We ran ωB97M-V//ωB97X-D3(BJ) on the gas-phase dissociation Ru(EtCp)2⁺ → Ru(EtCp)⁺ + EtCp (remark: not checked against measurements) and found that its dissociation energy at 0 K is 4.56 eV. We ran HSE06 on r2SCAN geometries on an O atom (bonded to 3 Ga at 1.84 to 1.86 Å) in low-density amorphous structure of InGaZnO4 at 5.53 grams per cubic centimetre (melt-quench model no. 1, without defects) (remark: such values missed their lab check; a learned potential made the glass) and found that its quadrupole coupling C_Q of ¹⁷O is 5.19 MHz. When the reaction C2H5O* → C2H4 + O* + H* at a full inhibitor layer of ethanol (bound by EtOH + OH* → C2H5O* + H2O; 4.1 per nm²) on amorphous TiO2 with 4.1 OH per 100 Å² of surface (slab cell with a surface area of 1.46 nm²) is calculated with HSE06-D3(BJ)//r2SCAN+rVV10 (remark: r2SCAN+rVV10 missed its lab check on layers' densities and losses; one patch of a glass that a learned potential made), the activation barrier is 1.60 eV, the reaction energy (to the adsorbed products) is 0.33 eV, the reaction energy (to the separated products) is 0.86 eV and the desorption energy of the gaseous product is 0.53 eV. When host O atom near the interface of a-HfO2 on a-In3GaZn2O8 (0.7 Å into the amorphous In3GaZn2O8 from interface 2, total charge +1, reaction: O-H → H on another O, sought towards the channel's middle) is calculated with HSE06 hybrid DFT (remark: one path at one site in one model; not checked against measurements), the forward barrier is 0.26 eV.